Simulation summary

We ran DFT (PBEsol) on Cs substituting for K in K2LiNiF6 (space group Fm-3m) (1 in 6) (remark: doubtful) and found that its average DOS within approximately ±0.4 eV of the Fermi level is 0.255 states/eV per atom, its spin polarization ratio near the Fermi energy is 82.76 % and its cell spin magnetic moment is 3 μ_B.
When the point defect V_Sb⁰ in As1 La1 Sb1 Y1 (space group R3m) (supercell of 28 atoms) is calculated with DFT (r2SCAN), the average DOS within approximately ±0.4 eV of the Fermi level is 0.291 states/eV per atom.
We ran hybrid DFT (HSE06) on the point defect V_S⁰ (site 3 of 6) in a sheet of S6 Se2 Sn3 Ta1 (supercell of 36 atoms) and found that its average DOS within approximately ±0.4 eV of the Fermi level is 0.132 states/eV per atom.
When O1 P3 S4 Sc8 (space group R-3m) is calculated with rev-vdW-DF2, the average DOS within approximately ±0.4 eV of the Fermi level is 0.408 states/eV per atom.